Calculations on the (100) surface plane of tetragonal lanthanum copper iridium germanide (LaCuIrGe<sub>2</sub>) (I-4m2, no. 119) (6.3 Å film) with r2SCAN yield a WF of 3.61 eV.

With r2SCAN, we obtain for the (010) surface plane of monoclinic yttrium hafnium nitride (Y<sub>5</sub>HfN<sub>6</sub>) (C2/m, no. 12) (15.2 Å film) a WF of 2.56 eV.

Calculations on a (001)-oriented monoclinic La-Zn-Ga compound LaZnGa<sub>3</sub> surface (P2<sub>1</sub>/m, no. 11) (22.8 Å film) with PBEsol yield a WF of 4.45 eV.

Calculations on a (101)-oriented tetragonal Ca-Cu-Zn compound CaCu<sub>4</sub>Zn<sub>4</sub> surface (I4/m, no. 87) (11.4 Å film) with HSE06 yield a WF of 4.04 eV.

With PBEsol, we obtain for a (101)-oriented tetragonal Co-Fe compound Co<sub>2</sub>Fe surface (I4/mcm, no. 140) (6.8 Å film) a WF of 4.34 eV.

With HSE06, we obtain for the (100) surface plane of tetragonal lanthanum antimonide (La<sub>2</sub>Sb) (P4/nmm, no. 129) (9.2 Å film) a WF of 2.87 eV.

With HSE06, we obtain for a (101)-oriented tetragonal ordered Ba<sub>0.5</sub>Ca<sub>0.5</sub> surface (P4/nmm, no. 129) (8.3 Å film) a WF of 2.55 eV.

Calculations on a (001) slab of Pt-Ni-Al compound Pt<sub>6</sub>Ni<sub>2</sub>Al (about 8 Å thick (on the ordered crystal's own axes), with Pd for the outermost Pt) with rMS-RPBEl (remark: doubtful) yield a WF of 4.41 eV.